Calculated properties

r²SCAN gives NaPaOSe2 (Cmcm) a V_zz at the Na nucleus of 1.82 ×10²¹ V/m², a Na quadrupolar asymmetry parameter η_Q of 0.28, a magnitude of the Na quadrupole coupling constant of 4.58 MHz, a highest NQR transition frequency for Na of 2.32 MHz, a V_zz at the Pa nucleus of -63.1 ×10²¹ V/m² and a Pa quadrupolar asymmetry parameter η_Q of 0.13.

r²SCAN predicts that Ba8Au4Zn (C2/m) has a V_zz at the Zn nucleus of -2.25 ×10²¹ V/m², a Zn quadrupolar asymmetry parameter η_Q of 0.99, a magnitude of the Zn quadrupole coupling constant of 6.63 MHz and a highest NQR transition frequency for Zn of 1.76 MHz.

r²SCAN gives ScZr4S8 (R-3m) a V_zz at the Sc nucleus of 0.74 ×10²¹ V/m², a Sc quadrupolar asymmetry parameter η_Q of 0.00, a magnitude of the Sc quadrupole coupling constant of 3.96 MHz and a highest NQR transition frequency for Sc of 0.848 MHz.

r2SCAN+rVV10 gives KCmS2 (R-3m) a V_zz at the K nucleus of -1.56 ×10²¹ V/m², a K quadrupolar asymmetry parameter η_Q of 0.00, a magnitude of the K quadrupole coupling constant of 2.27 MHz, a highest NQR transition frequency for K of 1.14 MHz, a V_zz at the S nucleus of 0.026 ×10²¹ V/m² and a S quadrupolar asymmetry parameter η_Q of 0.83.